- tetragonal AuAg₃ (No. 139), -1% (001) biaxial strain: EAM (force field) average volume per atom 16.7 Å^3/atom
- GaY2BP4 (Pm): PET-OMat-S (machine-learned potential) average volume per atom 19.5 Å^3/atom
- orthorhombic W₃NbRh₂ (No. 42): BEEF-vdW average volume per atom 16.3 Å^3/atom
- orthorhombic Ti₃GaAl₂ (No. 65): DFT-r2SCAN average volume per atom 15.8 Å^3/atom